Computed values

- tetragonal intermetallic WMo2Co2 (I4mm, no. 107): PET-OMat-S (machine-learned potential) energy of formation 0.09 eV per atom
- trigonal magnesium vanadium iodide (Mg2VI6) (P-31m, no. 162), neutral I antisite on the Mg site (I_Mg), 27 atoms per supercell: r2SCAN+D3(BJ) mean outward shift of the defect site's first shell of neighbours 0.324 Å, largest shift of a host atom 0.333 Å
- Ca2CuGa3Al4 (C222): DFT-LDA density of states within about 0.4 eV of the Fermi level 0.279 states/eV per atom
- 1T-hafnium ditelluride (P-3m1, no. 164), substitutional Ru on the Hf site (Ru_Hf), substitution level 1/9: SOGGA density of states within about 0.4 eV of the Fermi level 0.363 states/eV per atom
- PtAu15 (P-6m2), neutral Au vacancy (site 1 of 5), 32-atom cell: DFT (PBEsol) density of states within about 0.4 eV of the Fermi level 0.317 states/eV per atom
- monoclinic HgSbTeI (Cm, no. 8), (010) slab, 6.4-Å-thick slab: revTPSS ionization potential 5.02 eV
- trigonal hafnium niobium vanadium nitride (HfNb2VN4) (P3m1, no. 156): HSE06 hybrid DFT density of states within about 0.2 eV of the Fermi level 0.178 states/eV per atom
- monoclinic AgInTeSe (P21, no. 4): DFT-LDA (remark: doubtful: it includes the strain energy of another functional's geometry) energy of formation -0.14 eV per atom
- Hf6GaBi2 (P-62m): SevenNet-l3i5 (machine-learned potential) (remark: doubtful: it relaxed to a cell whose proportions differ from the given one's by over 8%; without LO-TO splitting) top optical phonon 242 cm⁻¹
- tetragonal lithium vanadium nitride (LiVN2) (I-42d, no. 122), substitutional Hg on the Li site (Hg_Li), substitution level 1/8: SCAN+rVV10 (remark: doubtful: the moment doesn't fit the electron count, so bands are partly filled on this k-mesh) net spin moment of the cell 0.778 μB, largest spin moment on one atom 0.186 μB
- LiUO3 (R3c): HSE06 hybrid DFT calculated band gap 3.41 eV
- tetragonal intermetallic Ta3Ru2Al (P4/mmm, no. 123), (110) slab, 6.3-Å-thick slab: DFT (PBEsol) surface energy 2.37 J/m²
- tetragonal intermetallic CaIr2In7 (I4/mmm, no. 139), neutral Ir vacancy (V_Ir), 30 atoms per supercell: r2SCAN+rVV10 density of states within about 0.4 eV of the Fermi level 0.436 states/eV per atom
- tetragonal intermetallic Pt2Ni3Al5 (P4/mmm, no. 123), (110) slab, 6.3-Å-thick slab: HISS calculated band gap 0.00 eV
- hexagonal intermetallic Mn3Ni (P63/mmc, no. 194): HSE06 hybrid DFT density of states within about 0.2 eV of the Fermi level 0.347 states/eV per atom
- tetragonal intermetallic Ba2Rh3IrSn4 (P-4m2, no. 115), neutral Ir interstitial (Ir_i), 30 atoms per supercell: r2SCAN meta-GGA density of states within about 0.4 eV of the Fermi level 0.560 states/eV per atom
- hexagonal cobalt niobium sulfide (CoNb3S6) (P6322, no. 182), substitutional Sn on the Nb site (Sn_Nb) (site 1 of 2), substitution level 1/12: GFN1-xTB (tight binding) density of states within about 0.4 eV of the Fermi level 1.014 states/eV per atom
- orthorhombic intermetallic MgNi5 (Cmmm, no. 65), (010) slab, 10.7-Å-thick slab: WC net moment 0.42 μB per atom
- tetragonal intermetallic Ti2WAl (P4/mmm, no. 123), (110) slab, 9.1-Å-thick slab: rMS-RPBEl density of states within about 0.2 eV of the Fermi level 0.949 states/eV per atom
- tetragonal vanadium silver telluride (V4AgTe8) (I-4m2, no. 119), substitutional S on the Te site (S_Te) (4-fold site), substitution level 1/16: DFT (PBEsol) lattice constant a 7.629 Å, lattice constant c 10.82 Å, mean distance from the doped site to its 4 nearest neighbours 2.490 Å, change in volume per atom -2.455 %
- ScIn4AlN6 (C2), neutral N vacancy (next to 3 In and 1 Sc), 36-atom cell: r2SCAN+D3(BJ) net spin moment of the cell 0.993 μB, largest spin moment on one atom 0.083 μB
- tetragonal hafnium cobalt silicide (HfCoSi) (I4/mmm, no. 139), (100) slab, 9.2-Å-thick slab: r2SCAN+rVV10 calculated band gap 0.00 eV
- SrCaNI (P63mc), S substituting for I, 1 in 8: vdW-DF2 net spin moment of the cell 1 μB, largest spin moment on one atom 0.339 μB
- MgRhCu2 (P4/mmm), neutral Cu-on-Rh antisite, 32-atom cell: r2SCAN meta-GGA mean outward shift of the defect site's first shell of neighbours -0.010 Å, largest shift of a host atom 0.023 Å